K4Nb2S11 (space group Pca21) by vdW-DF2 → ΔH<sub>f</sub> -1.07 eV per atom
BaPd(IO3)4 (space group P1) by PBE → ΔH<sub>f</sub> -0.69 eV per atom
La4FeSb2Se10 (space group Pbcm) by r²SCAN0 → ΔH<sub>f</sub> -1.67 eV per atom
cassiterite (tin dioxide) by r²SCAN+D3 → ΔH<sub>f</sub> -1.93 eV per atom [lab value: formation enthalpy = -580.8 kJ/mol, or -2.007 eV/atom (cassiterite, 298 K)]
tungsten tetrachloride (WCl<sub>4</sub>) (space group C2/m) by BEEF-vdW → ΔH<sub>f</sub> -0.95 eV per atom [lab value: formation enthalpy = -448 kJ/mol, or -0.929 eV/atom (298 K)]
CsLiSO4 (space group Pnma) by r2SCAN → ΔH<sub>f</sub> -2.06 eV per atom
aluminum bromide (AlBr<sub>3</sub>) (space group P2<sub>1</sub>/c) by vdW-DF2 → ΔH<sub>f</sub> -1.19 eV per atom [lab value: formation enthalpy = -125.8 kcal/mol, or -1.364 eV/atom (298 K)]
Zn<sub>2</sub>MoO<sub>4</sub>(SeO<sub>3</sub>) (space group P2<sub>1</sub>) by r²SCAN+D4 → ΔH<sub>f</sub> -1.66 eV per atom